Simulation summary

Cu2AlGaTe4 in I-4 / PBEsol+U / polycrystalline P-wave velocity: 3.984 km s⁻¹ / transverse elastic wave velocity in the polycrystal: 2.133 km s⁻¹ / Debye characteristic temperature from elastic data: 236.4 K
Cd2ZnTe3 in P3m1, biaxially strained by +1% in the (0001) plane / DFT-HSE06 / cell parameter a: 4.583 Å / cell length c: 11.09 Å / theoretical density: 5.539 g/cm3 / mean NN distance: 2.760 Å / shortest Zn–neighbor distance in the first coordination shell: 2.663 Å / longest Zn bond length in the first coordination shell: 2.757 Å
BaSbO3 in P-1 / DFT-HSE06 / Debye characteristic temperature from elastic data: 264.2 K
NaMg2AlS4 in I-42m / DSH / calculated VBM–CBM gap: 5.51 eV